Compound  Symmetry  Functional  Result
ScTa2C3  Immm  r2SCAN  average imaginary part of the interband relative permittivity (800–2500 nm) 13
RbMnInCl₄  P2₁/m  r2SCAN+U+rVV10  shortest Mn–Cl bond length 2.33 Å; shortest In–Cl bond length 2.93 Å; shortest Rb–Cl bond length 3.21 Å
FrCuBr₃  I4/mmm  r2SCAN+rVV10  electron DOS effective mass 2.2 m₀; effective density of states in the conduction band at 300 K 8.2e+19 per cm³; energy separation to the next conduction band 3.77 eV; mh 0.35 m₀; density of states effective mass of holes 1.7 m₀; valence band effective density of states Nv at 300 K 5.7e+19 per cm³
CaYGa₃  Cmcm  r2SCAN  electric field gradient (EFG) Vzz at calcium nuclei 0.63 ×10²¹ V/m²; EFG asymmetry (Ca) 0.79; absolute value of the nuclear quadrupole coupling constant of calcium 0.619 MHz; highest Ca NQR frequency 0.124 MHz; electric field gradient (EFG) Vzz at yttrium nuclei 1.27 ×10²¹ V/m²; EFG asymmetry (Y) 0.74
ScNi₂In  Fm3̄m  r2SCAN  3d-projected electron count per Sc site in the occupied bands 1.9; EF-referenced center of mass of the occupied Sc 3d partial DOS -2.30 eV; 3d-projected electron count per Ni site in the occupied bands 8.9; EF-referenced center of mass of the occupied Ni 3d partial DOS -1.82 eV; 5s-projected electron count per In site in the occupied bands 1.2; EF-referenced center of mass of the occupied In 5s partial DOS -6.60 eV
FrNi(SeO₄)₂  P1̄  r2SCAN+U shifted to the HSE06 gap  calculated onset–gap separation (E_onset − E_gap) 0.10 eV; absorption threshold for vertical transitions at α = 10 μm⁻¹ 2.54 eV; direct-transition absorption coefficient α(589 nm) 0.00 per μm; photovoltaic efficiency limit of a 0.5 μm film from direct optical transitions 13.7 %
Na₂SrAg₂As₂  R3̄m  r2SCAN  mean net atomic charge of Na from Bader analysis 0.80 e; mean net atomic charge of Sr from Bader analysis 1.46 e; mean net atomic charge of Ag from Bader analysis -0.27 e; mean net atomic charge of As from Bader analysis -1.26 e
NbRhGe  P6̄m2  r2SCAN  volume per atom 15.3 Å^3/atom
Ba₂IBrF₂  P4mm  r2SCAN+rVV10  calculated band gap 4.80 eV
BaPt₂Si₂  C2/m  r2SCAN  Ba-5d N(EF) per eV per Ba atom 0.23; Pt-5d N(EF) per eV per Pt atom 0.20; Si-3p N(EF) per eV per Si atom 0.27
LaPd₂Bi₂  P2₁/m  r2SCAN+rVV10  ε2^inter(0.5 eV) 77; ε2^inter(0.75 eV) 44; ε2^inter(1 eV) 25; ε2^inter(1.25 eV) 17; ε2^inter(1.5 eV) 15; ε2^inter(2 eV) 16
NaInCl₂F₂  P2/c  r2SCAN  2p-projected electron count per F site in the occupied bands 5.7; mean energy of the filled fluorine 2p states measured from the valence band edge -2.18 eV
CaNiP₂O₇  P2₁/c  r2SCAN+U  relative change in magnetic moment per unit volumetric strain, (dM/M)/(dV/V) -0.01; bulk modulus of elasticity 112 GPa
Tm₄Ir₇Ge₆  Im3̄m  r2SCAN  ε2^inter(0.5 eV) 20; ε2^inter(0.75 eV) 11; ε2^inter(1 eV) 11; ε2^inter(1.25 eV) 8.5; ε2^inter(1.5 eV) 11; ε2^inter(2 eV) 16
Sc₂PtAl₃  P6₃/mmc  r2SCAN  absolute value of the nuclear quadrupole coupling constant of aluminum 3.34 MHz; highest Al NQR frequency 0.967 MHz
ScMnGa  Imma  r2SCAN  largest on-site spin moment (sphere-integrated) 3.50 μB; average spin splitting within 1 eV below the valence band maximum 0.202 eV; avg. spin splitting (CBM to CBM + 1 eV) 0.16 eV; maximum current spin polarization 52 %; energy of the most stable non-altermagnetic spin configuration with respect to the most stable altermagnetic one 35 meV per magnetic atom